| Formula | Symmetry | Case | Method | Remark | Result | measured |
|---|---|---|---|---|---|---|
| ScAuIn | P-62m | - | PET-OMat-S (machine-learned potential) | - | bulk modulus B_0 90 GPa | - |
| HfTa2Al2 | P4/mbm | - | r2SCAN+SOC | - | density of electronic states g(E) within roughly 0.2 eV on either side of the Fermi level 0.495 states/eV per atom | - |
| hcp elemental tin | P63/mmc | (0001) slab, 5.3 Å film | LDA+SOC | - | work function 4.35 eV | Sn (I41/amd): work function = 4.37 eV |
| FeCu4S4 | I-42m | - | HSE06 | - | max. atomic spin moment m_s 3.524 Bohr magnetons | - |
| ZrTiZnGa | I-4m2 | - | LDA | doubtful: it includes the strain energy of another functional's geometry | ΔH_f -0.41 eV/atom | - |
| IrBiS | P213 | - | GGA-PBEsol | - | G_Hill 78.97 GPa; Young's modulus (Voigt–Reuss–Hill average) 200.8 GPa; elastic constant C11 278.6 GPa; elastic constant C12 80.18 GPa; elastic constant C44 67.74 GPa; Hill-averaged Poisson ratio 0.271 | - |
| SrPdP | I41md | (100) slab, 8.4 Å film | MS1 | doubtful: it includes the strain energy of another functional's geometry | surface energy 0.98 J/m² | - |
| InSbSeTe2 | - | two-dimensional (2D) nanosheet | HSEsol | doubtful | ionisation energy 5.92 eV | - |
| InGa6AlN8 | P3m1 | neutral N vacancy (site 7 of 8), 48-atom cell, from the pure elements | GGA-PBEsol | - | E_form 3.67 eV | - |
| BaCaZnP2 | Cmc21 | (100) slab, 4.2 Å film | PET-OMat-S (machine-learned potential) | - | surface energy 0.62 J/m² | - |
| YbAg2Si2 | I4/mmm | (100) slab, 4.1 Å film | HSE06 | doubtful: it includes the strain energy of another functional's geometry | surface energy 1.15 J/m² | - |
| Y4AsTe3 | I4/mmm | (100) slab, 15.0 Å film | N12 | doubtful: it includes the strain energy of another functional's geometry | surface energy 0.38 J/m² | - |